DFT results

SrAl2ZrO6 (space group P4/mmm), on the lattice of BaAl2ZrO6 / HSE06@PBE / calculated minimum direct band gap 4.172 eV